{"compound": "vacuum-separated HfO2 (001) slab containing 6 cation layers and constructed from the monoclinic structure (space group P21/c)", "system": "26 Å² surface cell, 2 × (one O swapped for 2 F) on each of the top and bottom faces", "method": "one-shot HSE06 on r2SCAN+rVV10 orbitals and geometries", "remark": "not checked against measurements; the k-mesh can miss a band edge", "electron affinity (from the bulk band edge, mean of both faces) [eV]": 4.47}
{"compound": "low quartz (SiO2)", "system": "complex of interstitial O and an As dopant on a Si site, charge 0, spin 1/2, about C1 symmetry, nucleus: O with 1 As at 1.72 Å, part of the defect and with the most spin", "method": "HSE06 hybrid DFT", "isotropic ¹⁷O hyperfine coupling a [MHz]": -32.9, "axial ¹⁷O hyperfine coupling b (A∥ = a + 2b) [MHz]": -129, "quadrupole coupling eQVzz/h of ¹⁷O [MHz]": 11.6, "field-gradient asymmetry η": 0.85, "net spin on the atom (in its Voronoi cell) [electrons]": 0.829, "net s spin on the atom (in its PAW sphere) [electrons]": 0.010}
{"compound": "the gas-phase reaction Al(MeCp)I2 → Al(MeCp)I + I", "method": "ωB97M(2)//PBE0-D3(BJ)", "remark": "not checked against measurements", "reaction enthalpy at 298 K [kJ/mol]": 315.4}
{"compound": "Sn_Cu substitutional defect at the (101) symmetric [010]-tilt grain boundary in θ-CuAl2", "system": "solute coverage of one atom per 0.92 nm²", "method": "DFT (PBEsol)", "remark": "not checked against measurements; a lower structure of the clean boundary exists", "segregation energy from a substitutional site in bulk CuAl2 (negative if bound) (most stable site) [eV]": -0.27}
{"compound": "interstitial Cl in amorphous In-Ga oxide (In:Ga = 1:1)", "system": "at a site where it rests at charge -1 as a chloride ion, with Cl bonded to Ga at 2.24 Å, In at 2.49 Å, Fermi level at the conduction band minimum, against ½Cl2", "method": "DD-PBE0", "remark": "a learned potential made the glass; not checked against measurements; one site in one model", "formation energy (charge -1) [eV]": -0.79}
{"compound": "dissociation of an isolated MoCl3Br2 molecule into MoCl3Br and Br⁻ upon capture of a free electron", "method": "ωB97M-V//ωB97X-D3(BJ)", "remark": "not checked against measurements", "thermochemical threshold energy at 0 K [eV]": -2.24}
{"compound": "ZnO:Zr (P6₃mc) with [Zr] = 8.8×10²⁰ cm⁻³ (2.08% of Zn sites)", "system": "non-SOC calculation, ordered array of neutral impurities, host at its undoped r2SCAN lattice constants", "method": "HSE06 on r2SCAN geometries", "remark": "this method missed its lab check", "Fermi level above the valence band edge [eV]": 3.812, "rise of the absorption edge [eV]": 1.487, "optical effective mass of the electrons [m_e]": 0.486, "unscreened plasma energy [eV]": 2.24}
{"compound": "isolated neutral Ti–Pd atom pair", "system": "head-on approach along the lowest potential curve found, at the stated c.m. energy", "method": "scalar-relativistic CCSD(T)", "remark": "not checked against measurements", "distance of closest approach (at 1 eV) [Å]": 1.684, "distance of closest approach (at 3 eV) [Å]": 1.606, "distance of closest approach (at 10 eV) [Å]": 1.453, "distance of closest approach (at 30 eV) [Å]": 1.265, "distance of closest approach (at 100 eV) [Å]": 1.025, "distance of closest approach (at 300 eV) [Å]": 0.807}
{"compound": "NbC", "space_group": "Fm-3m", "system": "(111) surface, 15.5 Å slab, with a stepped cut in a cell of 6.34 × 6.34 Å at 60°, on one of the slab's two faces, for the C atom 0.97 Å below the outermost atom", "method": "r2SCAN meta-GGA", "Bader charge [e]": -1.51, "shortest C-Nb distance [Å]": 1.977}
{"compound": "gas-phase ion-pair formation e⁻ + GaCl2(StBu) → GaCl(StBu)⁺ + Cl⁻ + e⁻", "method": "PBE0-D3(BJ)//ωB97X-D3(BJ)", "remark": "not checked against measurements", "thermochemical threshold energy at 0 K [eV]": 7.64}
{"compound": "the reaction cyclo[C(CH2CH3)(SiH2)CHCHCHCH]* → (EtCp)* + SiH2* on Ni-terminated δ-Ni2Si(100) (axes b < a < c)", "method": "rev-vdW-DF2", "C-Si distance in the transition state (breaking bond) [Å]": 3.16, "magnitude of the transition state's imaginary frequency (rigid slab) [cm-1]": 43, "net Bader charge on the adsorbate in the transition state [e]": -0.34, "zero-point correction to the forward barrier [eV]": -0.13}
{"compound": "vacuum-separated Hf0.5Zr0.5O2 (-101) slab containing 8 cation layers and constructed from the monoclinic structure (space group P21/c)", "system": "alternating Hf/Zr layers, coverage of 3 HCl per 35 Å² surface cell on each side", "method": "r2SCAN on r2SCAN+rVV10 geometries", "remark": "not checked against measurements; sensitive to the arrangement of H", "magnitude of the difference between its faces' vacuum levels [eV]": 0.01}
{"compound": "Mo", "space_group": "Im-3m, #229", "system": "Ge substituting for Mo at the (112) coherent twin boundary", "method": "r2SCAN meta-GGA", "remark": "not checked against measurements", "segregation energy (on the site nearest the fault plane, negative if bound) [eV]": -0.077, "segregation energy (on the lowest site near the fault, negative if bound) [eV]": -0.249}
{"compound": "one Cu atom on free-standing pristine monolayer 1H-WSe2, at 6% biaxial tension", "system": "transition state for permeation through the layer", "method": "r2SCAN+rVV10", "deformation energy of the sheet [eV]": 1.95}
{"compound": "gas-phase adduct of ScCl3 with H2O2 preceding protonolysis to Sc(OOH)Cl2 and HCl", "system": "singlet state", "method": "ωB97X-D3(BJ)", "Sc-Cl distance (bond that the reaction breaks) [Å]": 2.32, "Sc-Cl Mayer bond order (bond that the reaction breaks)": 0.93, "H-O distance (bond that the reaction breaks) [Å]": 0.99, "H-O Mayer bond order (bond that the reaction breaks)": 0.92, "Sc-O distance (bond that the reaction forms) [Å]": 2.18, "Sc-O Mayer bond order (bond that the reaction forms)": 0.37}
{"compound": "wurtzite ZnO with Cd on 33.3% of the cation sites", "system": "stress-free, one quasi-random Zn32Cd16O48 cell, uniform polarization reversal through the layered hexagonal structure", "method": "DFT-LDA", "remark": "not checked against measurements", "switching barrier [meV per formula unit]": 100.5, "energy of the reversed state relative to the start, with the dopants left in place [meV per formula unit]": 0.1, "spontaneous polarization (half the charge switched along c) [μC/cm²]": 80.7}